DFT results

According to r2SCAN meta-GGA, the francium cesium chloride FrCs₃Cl₄ (space group Cmmm) has an energy of formation of -2.23 eV per atom.
At the r2SCAN meta-GGA level, the lanthanum cadmium oxide La₂CdO₂ (space group I4/mmm) shows a lowest optical phonon at the zone centre (negative if imaginary) of 64.21 cm⁻¹.
According to DFT-LDA, K₃F₂Br (space group Immm) has a mean electronic relative permittivity of 2.276 and a long-wavelength refractive index (mean over directions) of 1.509.
According to HISS, 4H-Ag (space group P6₃/mmc) has a lowest optical phonon at the zone centre (negative if imaginary) of 44.70 cm⁻¹.
According to rVV10, Zr₃S₂Se₄ (space group P3̄m1) (remark: without LO-TO splitting) has a top optical phonon of 308 cm⁻¹.
According to r2SCAN meta-GGA, the scandium niobium oxide Sc₃NbO (space group Pm3̄m) has a lattice constant a of 4.426 Å, a density of 4.669 g/cm³ and a mean distance to the nearest neighbour of 2.396 Å.
According to rVV10, GaIn₃Te₂Se₂ (space group R3m) has an energy of formation of -0.36 eV per atom.
According to HSE06 hybrid DFT, the barium cobalt gold nitride Ba₂CoAuN (space group P4/mmm) (under 4.5 GPa pressure) has a density of states within about 0.2 eV of the Fermi level of 0.353 states/eV per atom.